Computed values

According to PBEsol, NaPoRb (P4/nmm) has a shear modulus (VRH average) of 7.81 GPa, an E_Hill of 20.09 GPa, an elastic constant C11 of 28.28 GPa, an elastic constant C12 of 6.47 GPa and an elastic constant C13 of 11.89 GPa.
At the MACE-MPA-0 (machine-learned potential) level, CaPbHgO2Cl2 (Cm) shows a shear modulus (VRH average) of 14.18 GPa, an E_Hill of 37.98 GPa, an isotropic Poisson ratio (VRH) of 0.340, a longitudinal sound velocity vl (polycrystalline) of 3.119 km s⁻¹, an isotropic aggregate VS of 1.537 km s⁻¹ and a Debye temperature from elastic constants of 184.0 K.
At the PET-OMAD-S (machine-learned potential) level, strontium digallide (P6/mmm) shows a shear modulus (VRH average) of 27.08 GPa, an E_Hill of 66.21 GPa, an elastic constant C11 of 96.20 GPa, an elastic constant C12 of 25.75 GPa, an elastic constant C13 of 22.67 GPa and an elastic constant C33 of 46.12 GPa.
According to r2SCAN, MgMo5S8 (F-43m) (on the lattice of MgMo5Se8) has a shear modulus (VRH average) of 36.09 GPa, an E_Hill of 89.02 GPa, an elastic constant C11 of 89.78 GPa, an elastic constant C12 of 38.54 GPa and an elastic constant C44 of 45.41 GPa.
According to PET-OMAD-S (machine-learned potential), Ag₂Au₆GeSb (C2) has a shear modulus (VRH average) of 13.62 GPa, an E_Hill of 39.40 GPa, an isotropic Poisson ratio (VRH) of 0.447, a longitudinal sound velocity vl (polycrystalline) of 3.080 km s⁻¹, an isotropic aggregate VS of 0.956 km s⁻¹ and a Debye temperature from elastic constants of 124.3 K.
According to MACE-MPA-0 (machine-learned potential), KNaNb₂S₆ (Cm) has a shear modulus (VRH average) of 18.91 GPa, an E_Hill of 48.13 GPa, an isotropic Poisson ratio (VRH) of 0.273, a longitudinal sound velocity vl (polycrystalline) of 4.412 km s⁻¹, an isotropic aggregate VS of 2.467 km s⁻¹ and a Debye temperature from elastic constants of 285.3 K.
At the MACE-MPA-0 (machine-learned potential) level, AlMn₂Pb (P4/mmm) (remark: doubtful: it relaxed to a cell whose proportions differ from the given one's by over 8%) shows a shear modulus (VRH average) of 11.54 GPa, an E_Hill of 32.80 GPa, an elastic constant C11 of 73.11 GPa, an elastic constant C12 of 63.22 GPa, an elastic constant C13 of 63.85 GPa and an elastic constant C33 of 103.6 GPa.
At the PBEsol level, Br₅Cs₂In (P4/mmm) shows a shear modulus (VRH average) of 5.06 GPa, an E_Hill of 13.14 GPa, an elastic constant C11 of 19.99 GPa, an elastic constant C12 of 1.80 GPa and an elastic constant C13 of 5.02 GPa.
According to PET-OMat-S (machine-learned potential), NiRu₄V₅ (P4/mmm) has a shear modulus (VRH average) of 64.55 GPa, an E_Hill of 176.6 GPa, an elastic constant C11 of 267.5 GPa, an elastic constant C12 of 214.1 GPa, an elastic constant C13 of 183.5 GPa and an elastic constant C33 of 309.8 GPa.
According to SevenNet-l3i5 (machine-learned potential), Ba₂CuF₂O₂ (I4/mmm) has a shear modulus (VRH average) of 35.89 GPa, an E_Hill of 93.00 GPa, an elastic constant C11 of 139.7 GPa, an elastic constant C12 of 59.42 GPa, an elastic constant C13 of 42.20 GPa and an elastic constant C33 of 120.4 GPa.
At the SevenNet-l3i5 (machine-learned potential) level, Cu₄NiRu (Amm2) shows a shear modulus (VRH average) of 45.54 GPa, an E_Hill of 126.0 GPa, an isotropic Poisson ratio (VRH) of 0.383, a longitudinal sound velocity vl (polycrystalline) of 5.067 km s⁻¹, an isotropic aggregate VS of 2.204 km s⁻¹ and a Debye temperature from elastic constants of 321.8 K.
According to MACE-MPA-0 (machine-learned potential), Al5P4As (R-3m) has a shear modulus (VRH average) of 46.74 GPa, an E_Hill of 120.3 GPa, an elastic constant C11 of 156.1 GPa, an elastic constant C12 of 63.72 GPa, an elastic constant C13 of 65.56 GPa and an elastic constant C33 of 147.2 GPa.